Relaxed structures from a DFT study of these cases:
- an O dangling bond (backed by one Si) with added H near the interface of SiO2 on Si(111) (model 2)
- an O dangling bond (backed by one Si) near the interface of SiO2 on Si(111) (model 2)

They can include metastable forms and reference structures, such as a clean host or a free molecule. Learned potentials proposed many of the starting structures, and made any amorphous part.

A periodic cell (H5O84Si183, charge -1), relaxed in r2SCAN:
272
Lattice="11.5491 0 0 0 13.3358 0 0.6041 -0.0856 30.1759" pbc="T T T"
Si 4.097 0.022 0.766
Si 2.147 3.255 0.812
Si 5.947 9.908 0.849
Si 0.029 0.026 0.899
Si 9.805 3.32 0.923
Si 3.971 6.676 0.857
Si 0.175 6.852 0.926
Si 5.996 3.313 0.988
Si 7.822 6.631 1.012
Si 2.009 10.004 1.018
Si 9.911 9.959 1.045
Si 7.806 0.028 1.154
Si 2.048 5.528 1.549
Si 2.075 12.293 1.505
Si 9.823 5.578 1.621
Si 0.189 2.231 1.665
Si 4.053 2.197 1.685
Si 5.877 5.542 1.714
Si 3.987 8.884 1.652
Si 7.895 8.876 1.692
Si 5.892 12.141 1.696
Si 9.753 12.193 1.773
Si 7.903 2.26 1.851
Si 0.194 8.908 2.057
Si 2.087 12.248 3.935
Si 0.178 2.217 4.035
Si 4.024 2.198 4.046
Si 2.072 5.531 3.963
Si 9.809 5.558 4.01
Si 4.006 8.889 4.028
Si 5.909 5.552 4.065
Si 7.877 8.89 4.059
Si 5.904 12.179 4.055
Si 9.776 12.204 4.113
Si 7.873 2.237 4.165
Si 0.173 8.885 4.328
Si 2.096 1.096 4.816
Si 5.938 1.075 4.835
Si 0.168 4.434 4.812
Si 3.99 4.426 4.812
Si 7.869 4.476 4.844
Si 5.935 7.78 4.819
Si 3.971 11.107 4.813
Si 9.811 1.102 4.855
Si 2.13 7.724 4.851
Si 9.762 7.742 4.891
Si 7.844 11.096 4.851
Si 0.194 11.158 4.868
Si 2.101 1.08 7.185
Si 5.94 1.077 7.192
Si 9.808 1.093 7.21
Si 0.179 4.423 7.177
Si 4.01 4.423 7.179
Si 7.874 4.454 7.201
Si 2.119 7.74 7.202
Si 9.776 7.747 7.236
Si 5.942 7.774 7.184
Si 0.19 11.13 7.215
Si 4.006 11.103 7.177
Si 7.864 11.094 7.197
Si 5.947 3.309 7.945
Si 0.18 -0.005 8.01
Si 7.871 -0.022 7.975
Si 2.098 3.297 7.964
Si 9.797 3.319 7.962
Si 0.18 6.639 7.963
Si 4.034 6.641 7.982
Si 7.846 6.658 8.009
Si 2.101 9.978 7.958
Si 5.936 9.994 7.961
Si 9.805 9.992 7.955
Si 4.021 13.311 7.993
Si 2.117 3.281 10.326
Si 5.962 3.298 10.309
Si 9.809 3.3 10.319
Si 4.031 6.65 10.335
Si 11.742 6.634 10.317
Si 2.117 9.985 10.309
Si 5.963 9.99 10.318
Si 9.819 9.986 10.314
Si 7.876 13.299 10.335
Si 11.733 -0.027 10.361
Si 7.859 6.647 10.358
Si 4.043 13.304 10.361
Si 4.053 2.193 11.134
Si 7.885 2.182 11.103
Si 11.731 2.19 11.121
Si 2.114 5.502 11.086
Si 5.931 5.511 11.105
Si 9.804 5.527 11.071
Si 4.041 8.891 11.094
Si 7.892 8.885 11.101
Si 11.747 8.866 11.074
Si 2.112 12.194 11.127
Si 9.797 12.197 11.128
Si 5.965 12.188 11.162
Si 2.117 5.482 13.436
Si 9.805 5.519 13.411
Si 4.049 8.919 13.447
Si 11.768 8.865 13.42
Si 4.08 2.189 13.507
Si 7.899 2.174 13.464
Si 11.736 2.173 13.477
Si 5.912 5.511 13.453
Si 7.913 8.877 13.456
Si 2.112 12.196 13.489
Si 5.982 12.171 13.546
Si 9.791 12.193 13.493
Si 2.157 7.72 14.131
Si 5.961 7.757 14.145
Si 2.138 1.089 14.239
Si 7.863 4.418 14.159
Si 11.713 4.397 14.197
Si 9.849 7.741 14.166
Si 11.72 11.082 14.236
Si 6.005 1.057 14.316
Si 9.814 1.075 14.31
Si 4.011 4.398 14.338
Si 4.018 11.126 14.355
Si 7.913 11.055 14.364
Si 2.212 7.686 16.449
Si 7.822 4.446 16.481
Si 11.681 4.38 16.536
Si 9.918 7.706 16.498
Si 5.975 7.772 16.465
Si 2.155 1.097 16.591
Si 11.71 11.075 16.588
Si 6.074 1.048 16.695
Si 9.812 1.076 16.699
Si 3.991 4.374 16.745
Si 7.958 10.986 16.768
Si 3.995 11.169 16.765
Si 7.92 6.684 17.173
Si 9.689 3.367 17.346
Si 11.855 6.588 17.255
Si 2.043 9.871 17.255
Si 11.795 -0.02 17.363
Si 1.972 3.278 17.438
Si 5.989 3.297 17.399
Si 4.13 6.649 17.379
Si 5.919 9.952 17.351
Si 4.088 0.148 17.547
Si 9.917 9.821 17.507
Si 7.962 13.198 17.586
O 7.884 6.773 18.815
O 1.693 9.516 18.849
H 6.116 3.346 18.888
O 11.89 0.053 19.021
O 9.429 3.609 18.976
O 4.28 6.839 19.033
O 1.653 3.203 19.073
O 4.171 0.644 19.151
Si 0.553 6.646 19.576
Si 5.57 9.767 19.635
Si 10.178 9.097 19.793
Si 8.251 -0.056 19.97
O 3.997 9.811 20.021
O 2.138 11.724 20.024
Si 7.597 7.606 20.143
O 10.995 7.717 20.081
O 9.088 1.29 20.183
O 1.981 7.153 20.187
O 6.188 8.383 20.217
Si 2.42 10.136 20.154
O 11.867 5.176 20.264
Si 1.173 12.978 20.331
Si 9.534 2.807 20.367
Si 0.835 3.635 20.399
Si 3.504 6.694 20.434
O 8.696 8.77 20.385
O 6.269 10.988 20.445
Si 3.803 0.695 20.729
O 9.108 12.104 20.728
O 11.096 2.743 20.772
O 10.869 10.218 20.756
O 6.886 0.1 20.866
O 2.191 0.771 20.881
O 3.558 5.134 20.864
O 7.557 6.459 21.272
H 1.927 9.617 21.426
Si 5.951 12.234 21.41
O 4.4 12.67 21.384
O 8.591 3.459 21.511
Si 10.425 11.579 21.498
O 11.64 12.641 21.478
O 4.446 1.894 21.624
O 1.808 3.414 21.682
O 4.073 7.461 21.75
Si 2.842 4.534 22.18
O 1.876 5.692 22.841
Si 7.561 6.468 22.868
Si 4.877 2.558 23.044
O 6.493 2.728 23.044
Si 7.936 3.466 22.987
O 5.074 9.487 23.023
O 6.269 11.867 22.951
O 4.006 3.948 23.148
Si 4.803 7.894 23.106
O 10.21 11.278 23.076
O 8.889 7.274 23.305
O 6.197 7.141 23.407
O 7.648 4.981 23.454
O 11.043 4.555 23.67
Si 5.934 10.58 23.847
Si 0.673 5.65 23.913
O 9.041 2.859 24.034
O 11.434 7.075 24.151
O 7.354 9.925 24.246
O 4.502 1.725 24.386
O 3.868 7.583 24.421
Si 10.451 3.384 24.649
Si 9.871 7.398 24.561
Si 10.663 11.572 24.59
O 11.58 2.239 24.723
O 11.362 13.012 24.778
O 11.794 10.509 25.141
O 5.04 11.025 25.122
O 1.474 5.153 25.243
O 9.609 8.857 25.194
O 2.248 0.791 25.257
Si 0.635 0.924 25.423
Si 8.445 9.965 25.424
O 9.297 11.357 25.462
Si 3.69 1.397 25.748
O 9.402 6.359 25.703
Si 3.863 7.565 26.031
O 10.239 3.965 26.17
O 2.604 10.843 26.196
Si 4.194 10.566 26.413
O 2.296 7.275 26.543
Si 1.056 10.638 26.518
O 4.602 0.395 26.644
O 4.312 8.975 26.649
O 3.399 2.69 26.685
Si 1.54 5.797 26.707
O 4.773 6.424 26.677
Si 10.122 5.448 26.816
O 7.548 9.745 26.754
O 11.915 0.964 27.015
H 1.448 8.366 26.99
O 11.581 6.077 27.168
O 0.892 9.151 27.401
O 11.981 11.709 27.503
O 6.959 12.8 27.574
O 2.353 4.878 27.71
O 4.737 11.363 27.689
O 9.729 13.09 27.659
Si 5.337 12.873 27.818
Si 3.393 3.653 27.98
Si 11.318 13.141 27.964
Si 5.266 5.898 28.142
O 4.868 4.321 28.168
O 9.291 5.527 28.188
O 6.843 6.165 28.233
Si 7.849 9.601 28.345
O 8.633 8.171 28.446
Si 8.371 12.568 28.373
O 8.635 10.984 28.704
Si 8.266 6.619 28.885
H 9.74 3.651 28.998
Si 0.815 8.972 29.143
O 4.942 0.077 29.286
O 2.897 2.939 29.33
O 6.574 9.585 29.347
O 10.39 3.094 29.442
O 4.53 6.666 29.354
O 11.798 0.032 29.46
O 0.819 7.391 29.492
O 2.191 9.708 29.557
O 11.014 9.72 29.593
O 8.261 0.115 29.696
H 6.712 3.192 29.676

A periodic cell (H5O84Si183, charge +1), relaxed in r2SCAN:
272
Lattice="11.5491 0 0 0 13.3358 0 0.6041 -0.0856 30.1759" pbc="T T T"
Si 4.118 0.002 0.732
Si 2.186 3.234 0.792
Si 3.995 6.661 0.826
Si 0.058 0.02 0.852
Si 9.842 3.287 0.91
Si 0.202 6.857 0.877
Si 5.982 9.864 0.882
Si 6.034 3.295 0.978
Si 7.862 6.643 1.048
Si 2.005 9.981 0.957
Si 7.837 0.02 1.133
Si 9.956 9.941 1.054
Si 2.069 5.515 1.516
Si 2.096 12.27 1.472
Si 9.869 5.559 1.596
Si 3.989 8.868 1.628
Si 0.23 2.213 1.66
Si 4.088 2.175 1.672
Si 5.9 5.53 1.696
Si 7.936 8.883 1.731
Si 5.92 12.127 1.665
Si 9.787 12.186 1.75
Si 7.934 2.245 1.853
Si 0.229 8.884 2.054
Si 2.099 5.519 3.937
Si 2.109 12.229 3.909
Si 0.21 2.202 4.028
Si 4.053 2.179 4.033
Si 9.838 5.541 3.994
Si 4.026 8.874 4.01
Si 5.931 12.161 4.033
Si 5.936 5.54 4.051
Si 7.907 8.871 4.087
Si 9.806 12.195 4.093
Si 7.902 2.222 4.165
Si 0.205 8.869 4.321
Si 2.121 1.074 4.811
Si 5.96 1.06 4.835
Si 0.196 4.423 4.805
Si 4.011 4.414 4.801
Si 7.892 4.466 4.842
Si 5.948 7.767 4.821
Si 3.99 11.096 4.801
Si 9.838 1.09 4.859
Si 2.154 7.708 4.856
Si 9.795 7.726 4.899
Si 0.214 11.145 4.864
Si 7.87 11.092 4.85
Si 2.12 1.071 7.184
Si 5.958 1.068 7.192
Si 9.827 1.084 7.213
Si 0.197 4.418 7.174
Si 4.027 4.419 7.173
Si 7.89 4.448 7.199
Si 2.14 7.731 7.206
Si 9.797 7.737 7.243
Si 5.954 7.765 7.187
Si 0.205 11.123 7.211
Si 4.02 11.096 7.169
Si 7.881 11.091 7.198
Si 5.959 3.304 7.949
Si 0.197 -0.012 8.019
Si 2.113 3.293 7.967
Si 9.812 3.314 7.966
Si 0.197 6.634 7.975
Si 4.048 6.634 7.994
Si 7.86 6.653 8.016
Si 2.114 9.973 7.963
Si 5.947 9.99 7.965
Si 9.817 9.987 7.963
Si 4.036 13.304 8.001
Si 7.886 13.309 7.985
Si 2.121 3.284 10.332
Si 5.964 3.302 10.316
Si 9.814 3.304 10.324
Si 11.746 6.635 10.329
Si 4.035 6.65 10.346
Si 2.119 9.986 10.315
Si 5.964 9.992 10.325
Si 9.819 9.987 10.323
Si 7.88 13.303 10.345
Si 11.738 -0.027 10.37
Si 7.863 6.65 10.365
Si 4.047 13.304 10.371
Si 4.053 2.196 11.147
Si 7.887 2.189 11.116
Si 11.731 2.193 11.131
Si 2.117 5.505 11.103
Si 5.933 5.516 11.122
Si 9.805 5.531 11.085
Si 4.039 8.894 11.109
Si 7.889 8.887 11.114
Si 11.746 8.87 11.088
Si 2.114 12.196 11.142
Si 9.798 12.201 11.142
Si 5.967 12.189 11.178
Si 9.8 5.528 13.425
Si 11.763 8.873 13.436
Si 4.075 2.196 13.522
Si 7.894 2.186 13.477
Si 11.729 2.182 13.488
Si 2.114 5.491 13.452
Si 5.907 5.519 13.469
Si 4.044 8.926 13.462
Si 7.905 8.882 13.47
Si 2.11 12.204 13.503
Si 9.786 12.202 13.507
Si 5.977 12.177 13.564
Si 7.855 4.43 14.18
Si 11.707 4.408 14.213
Si 2.149 7.729 14.154
Si 5.952 7.765 14.169
Si 9.841 7.75 14.185
Si 2.128 1.099 14.255
Si 5.999 1.067 14.332
Si 9.805 1.085 14.325
Si 11.714 11.092 14.251
Si 4.005 4.406 14.357
Si 4.012 11.133 14.376
Si 7.908 11.062 14.384
Si 7.811 4.462 16.502
Si 2.2 7.697 16.473
Si 9.909 7.721 16.518
Si 5.965 7.786 16.491
Si 2.141 1.111 16.606
Si 11.673 4.397 16.551
Si 11.703 11.087 16.601
Si 6.065 1.061 16.71
Si 9.796 1.086 16.715
Si 3.98 4.385 16.764
Si 7.946 10.997 16.788
Si 3.989 11.178 16.786
Si 7.911 6.701 17.201
Si 11.841 6.601 17.278
Si 2.034 9.885 17.277
Si 11.782 -0.007 17.378
Si 5.977 3.31 17.416
Si 9.681 3.382 17.357
Si 4.119 6.659 17.402
Si 5.912 9.963 17.38
Si 1.959 3.292 17.46
Si 9.909 9.838 17.519
Si 4.076 0.161 17.556
Si 7.947 13.208 17.603
O 7.884 6.794 18.837
H 6.102 3.359 18.904
O 1.683 9.529 18.863
O 11.876 0.067 19.027
O 9.428 3.635 18.977
O 4.268 6.842 19.048
O 4.167 0.665 19.147
O 1.638 3.224 19.087
Si 0.542 6.662 19.604
Si 5.565 9.772 19.67
Si 10.178 9.126 19.808
Si 8.24 -0.039 19.989
O 3.987 9.821 20.024
O 2.127 11.74 20.021
O 10.983 7.74 20.087
O 9.068 1.316 20.163
O 1.974 7.168 20.197
Si 7.609 7.629 20.171
O 6.187 8.384 20.236
Si 2.41 10.152 20.173
O 11.852 5.192 20.279
Si 1.167 12.996 20.34
Si 9.522 2.829 20.372
Si 0.823 3.651 20.422
O 8.689 8.816 20.385
Si 3.494 6.699 20.456
O 6.265 10.997 20.467
Si 3.798 0.714 20.731
O 9.109 12.126 20.73
O 11.082 2.755 20.777
O 10.876 10.25 20.753
O 6.875 0.112 20.878
O 2.186 0.795 20.869
O 3.539 5.14 20.88
O 7.632 6.493 21.307
H 1.919 9.638 21.445
Si 5.938 12.248 21.427
O 4.387 12.682 21.374
O 8.571 3.486 21.5
Si 10.424 11.604 21.51
O 11.636 12.669 21.487
O 4.447 1.912 21.614
O 1.792 3.428 21.703
O 4.078 7.47 21.756
Si 2.832 4.543 22.207
O 1.877 5.704 22.873
Si 7.586 6.48 22.904
Si 4.877 2.562 23.042
O 6.491 2.743 23.038
Si 7.933 3.475 22.984
O 5.082 9.494 23.011
O 6.242 11.89 22.969
Si 4.811 7.901 23.115
O 10.206 11.294 23.081
O 3.999 3.945 23.163
O 6.215 7.157 23.402
O 8.899 7.271 23.407
O 7.663 4.986 23.476
O 11.018 4.596 23.664
Si 5.911 10.592 23.855
O 9.051 2.847 24.003
Si 0.677 5.656 23.95
O 11.447 7.085 24.213
O 7.352 9.953 24.239
O 4.516 1.701 24.368
O 3.897 7.578 24.425
Si 10.456 3.39 24.613
Si 9.903 7.416 24.637
Si 10.695 11.601 24.588
O 11.611 2.275 24.681
O 11.348 13.061 24.757
O 11.806 10.537 25.123
O 5.026 11.011 25.137
O 2.251 0.792 25.246
O 1.437 5.109 25.276
O 9.598 8.875 25.279
Si 0.64 0.956 25.401
Si 8.456 10.024 25.389
O 9.307 11.399 25.454
Si 3.702 1.367 25.726
O 9.458 6.451 25.87
Si 3.891 7.532 26.04
O 10.207 3.955 26.141
O 2.603 10.774 26.245
Si 4.183 10.514 26.428
Si 1.032 10.558 26.547
O 4.6 0.345 26.617
O 4.883 6.409 26.647
O 2.395 7.182 26.556
O 3.451 2.654 26.682
Si 1.597 5.789 26.729
O 4.395 8.934 26.656
O 7.572 9.772 26.747
Si 10.194 5.397 26.855
O 11.898 1.043 26.992
O 11.634 5.989 27.253
H 9.191 8.048 27.429
O 0.722 9.204 27.404
O 12.026 11.789 27.423
O 6.974 12.809 27.56
O 2.383 4.821 27.727
O 4.785 11.316 27.697
O 9.75 13.114 27.655
Si 5.342 12.842 27.788
Si 11.356 13.172 27.917
Si 3.429 3.615 27.97
Si 5.287 5.866 28.11
O 4.904 4.291 28.177
O 9.345 5.454 28.238
O 6.882 6.112 28.254
O 8.718 8.133 28.286
Si 7.841 9.683 28.319
Si 8.388 12.624 28.352
O 8.618 11.026 28.734
Si 8.286 6.464 28.932
H 9.712 3.37 28.955
Si 0.792 8.961 29.008
O 4.963 0.058 29.264
O 2.955 2.886 29.331
O 4.58 6.651 29.335
O 11.823 0.053 29.432
O 10.453 2.997 29.441
O 6.686 9.415 29.384
O 0.805 7.391 29.483
O 2.161 9.679 29.536
O 10.994 9.663 29.626
O 8.271 0.156 29.687
H 6.765 3.174 29.668

A periodic cell (H5O84Si183, charge +1), relaxed in r2SCAN:
272
Lattice="11.5491 0 0 0 13.3358 0 0.6041 -0.0856 30.1759" pbc="T T T"
Si 4.109 13.331 0.722
Si 0.041 0.007 0.844
Si 2.175 3.224 0.773
Si 4.002 6.659 0.805
Si 5.959 9.892 0.821
Si 9.826 3.281 0.905
Si 6.015 3.288 0.966
Si 7.831 6.626 1.008
Si 0.147 6.807 0.983
Si 2.008 9.952 0.965
Si 7.817 0.01 1.118
Si 9.906 9.957 1.064
Si 2.076 5.506 1.5
Si 2.082 12.255 1.45
Si 0.217 2.204 1.643
Si 9.799 5.534 1.634
Si 3.998 8.863 1.619
Si 4.072 2.168 1.666
Si 5.891 5.518 1.694
Si 7.895 8.863 1.699
Si 5.903 12.125 1.672
Si 7.914 2.234 1.835
Si 9.766 12.194 1.763
Si 0.197 8.9 2.034
Si 2.083 5.515 3.933
Si 2.095 12.216 3.894
Si 0.197 2.196 4.015
Si 4.036 2.172 4.025
Si 5.918 5.533 4.045
Si 9.817 5.534 4.021
Si 4.018 8.868 4
Si 5.916 12.161 4.032
Si 7.886 2.213 4.15
Si 7.883 8.876 4.058
Si 9.789 12.193 4.099
Si 0.185 8.85 4.308
Si 2.106 1.064 4.799
Si 5.945 1.057 4.831
Si 0.183 4.414 4.803
Si 3.996 4.406 4.796
Si 7.867 4.453 4.842
Si 2.143 7.705 4.846
Si 5.937 7.762 4.814
Si 0.2 11.132 4.85
Si 3.977 11.09 4.794
Si 7.852 11.087 4.848
Si 9.824 1.089 4.855
Si 9.765 7.728 4.892
Si 2.107 1.064 7.173
Si 5.945 1.065 7.187
Si 9.815 1.081 7.207
Si 0.187 4.412 7.171
Si 4.011 4.414 7.168
Si 7.875 4.44 7.197
Si 2.127 7.727 7.197
Si 9.781 7.737 7.236
Si 5.942 7.761 7.179
Si 0.194 11.113 7.2
Si 4.008 11.091 7.162
Si 7.867 11.087 7.194
Si 5.944 3.3 7.945
Si 0.184 -0.02 8.008
Si 2.101 3.285 7.962
Si 9.801 3.311 7.962
Si 0.183 6.63 7.966
Si 4.036 6.629 7.986
Si 7.847 6.648 8.009
Si 2.102 9.968 7.956
Si 5.935 9.985 7.96
Si 9.805 9.984 7.959
Si 4.024 13.298 7.993
Si 7.873 13.306 7.979
Si 2.111 3.279 10.326
Si 5.953 3.299 10.311
Si 9.805 3.301 10.319
Si 4.025 6.646 10.339
Si 11.736 6.633 10.32
Si 2.109 9.982 10.308
Si 5.954 9.988 10.319
Si 9.811 9.985 10.318
Si 7.871 13.3 10.339
Si 7.854 6.646 10.359
Si 4.037 13.3 10.364
Si 11.728 13.304 10.36
Si 4.044 2.192 11.14
Si 7.878 2.186 11.109
Si 11.722 2.188 11.124
Si 2.106 5.501 11.095
Si 5.924 5.513 11.116
Si 9.796 5.528 11.079
Si 4.029 8.89 11.102
Si 7.881 8.884 11.107
Si 11.737 8.867 11.082
Si 2.105 12.192 11.135
Si 9.789 12.199 11.137
Si 5.958 12.186 11.171
Si 2.106 5.488 13.445
Si 9.794 5.526 13.42
Si 11.757 8.872 13.429
Si 4.068 2.194 13.513
Si 7.888 2.184 13.47
Si 11.723 2.18 13.481
Si 5.902 5.517 13.462
Si 4.036 8.923 13.454
Si 7.9 8.88 13.464
Si 2.102 12.201 13.496
Si 9.781 12.201 13.503
Si 5.971 12.174 13.557
Si 2.143 7.726 14.147
Si 2.122 1.096 14.245
Si 7.851 4.427 14.174
Si 11.7 4.405 14.209
Si 9.837 7.749 14.181
Si 5.946 7.764 14.159
Si 11.707 11.09 14.249
Si 5.993 1.065 14.322
Si 9.799 1.085 14.321
Si 3.999 4.404 14.347
Si 4.005 11.131 14.368
Si 7.903 11.06 14.378
Si 11.668 4.395 16.549
Si 7.809 4.459 16.498
Si 2.196 7.695 16.465
Si 9.909 7.722 16.513
Si 5.962 7.787 16.48
Si 2.139 1.11 16.595
Si 11.697 11.085 16.601
Si 6.06 1.061 16.699
Si 9.794 1.09 16.711
Si 3.978 4.385 16.753
Si 7.945 10.996 16.782
Si 3.985 11.176 16.777
Si 7.909 6.7 17.185
Si 11.841 6.599 17.275
Si 2.031 9.883 17.271
Si 11.78 -0.005 17.371
Si 1.96 3.291 17.448
Si 5.973 3.308 17.407
Si 9.677 3.384 17.366
Si 4.117 6.659 17.391
Si 5.909 9.964 17.37
Si 4.074 0.158 17.546
Si 9.905 9.836 17.524
Si 7.943 13.211 17.59
O 7.884 6.791 18.82
H 6.094 3.355 18.895
O 1.686 9.521 18.857
O 11.883 0.078 19.018
O 9.425 3.638 18.988
O 4.269 6.843 19.035
O 4.167 0.662 19.135
O 1.648 3.224 19.076
Si 0.549 6.657 19.602
Si 5.568 9.772 19.66
Si 10.175 9.117 19.818
Si 8.24 -0.036 19.972
O 3.99 9.824 20.014
O 2.126 11.739 20
O 10.992 7.735 20.086
O 9.07 1.317 20.153
O 1.982 7.16 20.196
Si 7.603 7.614 20.16
O 6.186 8.38 20.218
Si 2.414 10.153 20.163
O 11.861 5.186 20.277
Si 1.171 12.996 20.33
Si 9.533 2.825 20.379
Si 0.836 3.645 20.414
Si 3.506 6.698 20.45
O 8.689 8.792 20.389
O 6.275 10.991 20.458
Si 3.806 0.706 20.721
O 9.115 12.123 20.691
O 11.098 2.744 20.765
O 10.868 10.24 20.768
O 6.878 0.109 20.863
O 2.194 0.789 20.865
O 3.564 5.138 20.87
O 7.602 6.463 21.28
H 1.923 9.643 21.437
Si 5.946 12.243 21.417
O 4.393 12.67 21.358
O 8.603 3.466 21.533
Si 10.417 11.609 21.499
O 11.639 12.664 21.472
O 4.466 1.899 21.603
O 1.813 3.422 21.688
O 4.089 7.475 21.745
Si 2.86 4.529 22.193
O 1.91 5.689 22.866
Si 7.587 6.47 22.879
Si 4.895 2.543 23.035
Si 7.942 3.471 23.009
O 5.082 9.51 23.005
O 6.253 11.896 22.959
O 6.511 2.711 23.051
O 4.024 3.931 23.15
Si 4.828 7.914 23.1
O 10.173 11.337 23.07
O 8.926 7.237 23.34
O 6.236 7.181 23.385
O 7.628 4.982 23.466
O 11.022 4.604 23.638
Si 0.674 5.675 23.897
Si 5.925 10.6 23.852
O 9.055 2.888 24.064
O 11.482 7.122 24.112
O 7.353 9.956 24.241
O 4.508 1.679 24.352
O 3.919 7.577 24.411
Si 10.479 3.424 24.636
Si 9.935 7.444 24.56
Si 10.66 11.624 24.58
O 11.625 2.298 24.69
O 11.32 13.085 24.76
O 9.632 8.909 25.145
O 11.803 10.573 25.086
O 5.032 11.03 25.127
O 2.243 0.786 25.257
O 1.382 5.133 25.261
Si 0.631 0.965 25.405
Si 8.462 9.999 25.399
O 9.295 11.397 25.461
Si 3.704 1.357 25.718
O 9.56 6.447 25.778
Si 3.933 7.54 26.024
O 10.302 4.008 26.172
O 2.605 10.749 26.2
Si 4.189 10.519 26.409
O 2.425 7.192 26.538
Si 1.034 10.584 26.497
O 4.611 0.355 26.618
O 4.904 6.406 26.636
O 4.417 8.941 26.643
O 3.462 2.659 26.661
Si 1.65 5.792 26.687
O 7.589 9.738 26.744
Si 10.221 5.467 26.852
O 11.885 1.05 26.996
O 11.705 6.039 27.333
O 0.712 9.227 27.374
O 12.057 11.798 27.413
O 6.969 12.773 27.558
O 9.744 13.091 27.646
O 2.41 4.822 27.695
O 4.734 11.331 27.691
Si 5.343 12.833 27.783
Si 11.343 13.168 27.906
Si 3.46 3.614 27.951
Si 5.336 5.865 28.097
O 4.928 4.29 28.158
O 9.394 5.556 28.231
O 6.917 6.104 28.247
Si 7.878 9.601 28.326
Si 8.389 12.562 28.343
O 8.67 8.172 28.464
H 11.908 6.766 28.651
O 8.645 10.985 28.719
Si 8.315 6.618 28.879
H 9.74 3.529 28.959
Si 0.75 9.067 28.97
O 4.965 0.057 29.26
O 2.962 2.898 29.311
O 4.593 6.638 29.317
O 6.601 9.559 29.336
O 11.802 0.041 29.427
O 10.438 3.063 29.431
O 0.648 7.383 29.414
O 2.167 9.578 29.541
O 11.003 9.744 29.639
O 8.271 0.115 29.673
H 6.74 3.163 29.658
